According to r2SCAN+U shifted to the HSE06 gap, Co1 Eu1 O6 Te1 [P-31c, #163] has a direct absorption edge (α = 1 μm⁻¹) of 2.77 eV, a theoretical absorption onset energy minus bandgap of 0.02 eV, a direct absorption edge (α = 10 μm⁻¹) of 2.81 eV, a direct optical absorption coefficient α at λ = 589 nm of 0.00 per μm and a η_max of an ideal 0.5 μm thick solar cell (direct transitions only) of 7.5 %.
At the r2SCAN+rVV10 shifted to the HSE06 gap level, Cs3PmAc2Se6 (cesium promethium actinium selenide) [C2/m, #12] (remark: 4f levels left out) shows a direct absorption edge (α = 1 μm⁻¹) of 3.26 eV, a theoretical absorption onset energy minus bandgap of 0.27 eV, a direct absorption edge (α = 10 μm⁻¹) of 3.43 eV, a direct optical absorption coefficient α at λ = 589 nm of 0.00 per μm and a η_max of an ideal 0.5 μm thick solar cell (direct transitions only) of 2.3 %.
At the r2SCAN+rVV10 shifted to the HSE06 gap level, K3Ce2TmS6 [C2/m] (remark: 4f levels left out) shows a direct absorption edge (α = 1 μm⁻¹) of 3.08 eV, a theoretical absorption onset energy minus bandgap of 0.07 eV, a direct absorption edge (α = 10 μm⁻¹) of 5.46 eV, a direct optical absorption coefficient α at λ = 589 nm of 0.00 per μm and a η_max of an ideal 0.5 μm thick solar cell (direct transitions only) of 3.3 %.
According to r2SCAN shifted to the HSE06 gap, Ag2 O5 Si1 Ti1 [P4/nmm, #129] has a direct absorption edge (α = 1 μm⁻¹) of 3.97 eV, a theoretical absorption onset energy minus bandgap of 0.93 eV, a direct absorption edge (α = 10 μm⁻¹) of 4.67 eV, a direct optical absorption coefficient α at λ = 589 nm of 0.00 per μm and a η_max of an ideal 0.5 μm thick solar cell (direct transitions only) of 0.0 %.
At the r2SCAN+rVV10 shifted to the HSE06 gap level, C14H14N2Na2O5 [Pc] shows a direct absorption edge (α = 1 μm⁻¹) of 3.77 eV, a theoretical absorption onset energy minus bandgap of 0.09 eV, a direct absorption edge (α = 10 μm⁻¹) of 4.03 eV, a direct optical absorption coefficient α at λ = 589 nm of 0.00 per μm and a η_max of an ideal 0.5 μm thick solar cell (direct transitions only) of 0.3 %.
According to r2SCAN shifted to the HSE06 gap, Rb4Y3InO8 (rubidium yttrium indium oxide) [R-3m, #166] has a direct absorption edge (α = 1 μm⁻¹) of 4.50 eV, a theoretical absorption onset energy minus bandgap of 0.19 eV, a direct absorption edge (α = 10 μm⁻¹) of 5.42 eV, a direct optical absorption coefficient α at λ = 589 nm of 0.00 per μm and a η_max of an ideal 0.5 μm thick solar cell (direct transitions only) of 0.0 %.
According to r2SCAN+U shifted to the HSE06 gap, Ac3Al2CrO9 (actinium aluminum chromium oxide) [P-3m1, #164] has a direct absorption edge (α = 1 μm⁻¹) of 5.44 eV, a theoretical absorption onset energy minus bandgap of 0.60 eV, a direct absorption edge (α = 10 μm⁻¹) of 6.50 eV, a direct optical absorption coefficient α at λ = 589 nm of 0.00 per μm and a η_max of an ideal 0.5 μm thick solar cell (direct transitions only) of 0.0 %.
According to r2SCAN+U+rVV10 shifted to the HSE06 gap, Tl2CdFeCl6 [P4mm] has a direct absorption edge (α = 1 μm⁻¹) of 4.34 eV, a theoretical absorption onset energy minus bandgap of 1.34 eV, a direct absorption edge (α = 10 μm⁻¹) of 4.67 eV, a direct optical absorption coefficient α at λ = 589 nm of 0.00 per μm and a η_max of an ideal 0.5 μm thick solar cell (direct transitions only) of 0.1 %.
At the r2SCAN shifted to the HSE06 gap + SOC level, PbS3O10 [Pbcn] shows a direct absorption edge (α = 1 μm⁻¹) of 5.91 eV, a theoretical absorption onset energy minus bandgap of 0.03 eV, a direct absorption edge (α = 10 μm⁻¹) of 5.96 eV, a direct optical absorption coefficient α at λ = 589 nm of 0.00 per μm and a η_max of an ideal 0.5 μm thick solar cell (direct transitions only) of 0.0 %.
According to r2SCAN+rVV10 shifted to the HSE06 gap, FrRb2Br3 [P-3m1] has a direct absorption edge (α = 1 μm⁻¹) of 5.31 eV, a theoretical absorption onset energy minus bandgap of 0.03 eV, a direct absorption edge (α = 10 μm⁻¹) of 6.30 eV, a direct optical absorption coefficient α at λ = 589 nm of 0.00 per μm and a η_max of an ideal 0.5 μm thick solar cell (direct transitions only) of 0.0 %.
According to r2SCAN+rVV10 shifted to the HSE06 gap, C10H22Br2N4O2 [P-1, #2] has a direct absorption edge (α = 1 μm⁻¹) of 5.78 eV, a theoretical absorption onset energy minus bandgap of 0.08 eV, a direct absorption edge (α = 10 μm⁻¹) of 6.03 eV, a direct optical absorption coefficient α at λ = 589 nm of 0.00 per μm and a η_max of an ideal 0.5 μm thick solar cell (direct transitions only) of 0.0 %.
At the r2SCAN shifted to the HSE06 gap + SOC level, Cs2K3NpO6 (cesium potassium neptunium oxide) [C2/m, #12] shows a direct absorption edge (α = 1 μm⁻¹) of 3.42 eV, a theoretical absorption onset energy minus bandgap of 0.45 eV, a direct absorption edge (α = 10 μm⁻¹) of 4.61 eV, a direct optical absorption coefficient α at λ = 589 nm of 0.00 per μm and a η_max of an ideal 0.5 μm thick solar cell (direct transitions only) of 2.0 %.
According to r2SCAN+U shifted to the HSE06 gap, Ni3Pa2O8 (nickel protactinium oxide) [C2/m, #12] has a direct absorption edge (α = 1 μm⁻¹) of 4.00 eV, a theoretical absorption onset energy minus bandgap of 0.00 eV, a direct absorption edge (α = 10 μm⁻¹) of 4.45 eV, a direct optical absorption coefficient α at λ = 589 nm of 0.00 per μm and a η_max of an ideal 0.5 μm thick solar cell (direct transitions only) of 0.0 %.
According to r2SCAN+rVV10 shifted to the HSE06 gap, Tl2PbBr4 (thallium lead bromide) [Pbam, #55] has a direct absorption edge (α = 1 μm⁻¹) of 3.58 eV, a theoretical absorption onset energy minus bandgap of 0.28 eV, a direct absorption edge (α = 10 μm⁻¹) of 4.04 eV, a direct optical absorption coefficient α at λ = 589 nm of 0.00 per μm and a η_max of an ideal 0.5 μm thick solar cell (direct transitions only) of 1.0 %.
At the r2SCAN+rVV10 shifted to the HSE06 gap level, SrMg2I6 [C2/m] shows a direct absorption edge (α = 1 μm⁻¹) of 4.45 eV, a theoretical absorption onset energy minus bandgap of 0.13 eV, a direct absorption edge (α = 10 μm⁻¹) of 5.08 eV, a direct optical absorption coefficient α at λ = 589 nm of 0.00 per μm and a η_max of an ideal 0.5 μm thick solar cell (direct transitions only) of 0.0 %.
According to r2SCAN+rVV10 shifted to the HSE06 gap, Cs4PbO4 [P21/c] has a direct absorption edge (α = 1 μm⁻¹) of 3.52 eV, a theoretical absorption onset energy minus bandgap of 0.25 eV, a direct absorption edge (α = 10 μm⁻¹) of 3.89 eV, a direct optical absorption coefficient α at λ = 589 nm of 0.00 per μm and a η_max of an ideal 0.5 μm thick solar cell (direct transitions only) of 1.2 %.
At the r2SCAN shifted to the HSE06 gap level, Th(SeO3)(SeO4) [P21/c] shows a direct absorption edge (α = 1 μm⁻¹) of 6.04 eV, a theoretical absorption onset energy minus bandgap of 0.07 eV, a direct absorption edge (α = 10 μm⁻¹) of 6.39 eV, a direct optical absorption coefficient α at λ = 589 nm of 0.00 per μm and a η_max of an ideal 0.5 μm thick solar cell (direct transitions only) of 0.0 %.
According to r2SCAN+U shifted to the HSE06 gap, Ca3Fe4V6O24 [P-1] has a direct absorption edge (α = 1 μm⁻¹) of 3.77 eV, a theoretical absorption onset energy minus bandgap of 0.02 eV, a direct absorption edge (α = 10 μm⁻¹) of 3.94 eV, a direct optical absorption coefficient α at λ = 589 nm of 0.00 per μm and a η_max of an ideal 0.5 μm thick solar cell (direct transitions only) of 0.3 %.
According to r2SCAN+rVV10 shifted to the HSE06 gap, Cs1 F2 I1 Sn1 [Pm, #6] has a direct absorption edge (α = 1 μm⁻¹) of 3.61 eV, a theoretical absorption onset energy minus bandgap of 0.00 eV, a direct absorption edge (α = 10 μm⁻¹) of 3.78 eV, a direct optical absorption coefficient α at λ = 589 nm of 0.00 per μm and a η_max of an ideal 0.5 μm thick solar cell (direct transitions only) of 0.8 %.
At the r2SCAN+U shifted to the HSE06 gap level, Rb3U2O7 (rubidium uranium oxide) [Cmcm, #63] shows a direct absorption edge (α = 1 μm⁻¹) of 4.31 eV, a theoretical absorption onset energy minus bandgap of 1.46 eV, a direct absorption edge (α = 10 μm⁻¹) of 4.62 eV, a direct optical absorption coefficient α at λ = 589 nm of 0.00 per μm and a η_max of an ideal 0.5 μm thick solar cell (direct transitions only) of 0.3 %.
At the r2SCAN+rVV10 shifted to the HSE06 gap level, CsCdAlCl6 (cesium cadmium aluminum chloride) [P312, #149] shows a direct absorption edge (α = 1 μm⁻¹) of 6.07 eV, a theoretical absorption onset energy minus bandgap of 0.35 eV, a direct absorption edge (α = 10 μm⁻¹) of 6.43 eV, a direct optical absorption coefficient α at λ = 589 nm of 0.00 per μm and a η_max of an ideal 0.5 μm thick solar cell (direct transitions only) of 0.0 %.
According to r2SCAN shifted to the HSE06 gap, KUTaO6 (potassium uranium tantalum oxide) [Imma, #74] has a direct absorption edge (α = 1 μm⁻¹) of 4.18 eV, a theoretical absorption onset energy minus bandgap of 0.58 eV, a direct absorption edge (α = 10 μm⁻¹) of 4.38 eV, a direct optical absorption coefficient α at λ = 589 nm of 0.00 per μm and a η_max of an ideal 0.5 μm thick solar cell (direct transitions only) of 0.0 %.
According to r2SCAN+rVV10 shifted to the HSE06 gap, C7H7NO2 [P21, #4] has a direct absorption edge (α = 1 μm⁻¹) of 4.99 eV, a theoretical absorption onset energy minus bandgap of 0.16 eV, a direct absorption edge (α = 10 μm⁻¹) of 5.14 eV, a direct optical absorption coefficient α at λ = 589 nm of 0.00 per μm and a η_max of an ideal 0.5 μm thick solar cell (direct transitions only) of 0.0 %.
At the r2SCAN+rVV10 shifted to the HSE06 gap level, Cs2CdBr4 (cesium cadmium bromide) [P21/c, #14] shows a direct absorption edge (α = 1 μm⁻¹) of 4.67 eV, a theoretical absorption onset energy minus bandgap of 0.06 eV, a direct absorption edge (α = 10 μm⁻¹) of 5.26 eV, a direct optical absorption coefficient α at λ = 589 nm of 0.00 per μm and a η_max of an ideal 0.5 μm thick solar cell (direct transitions only) of 0.0 %.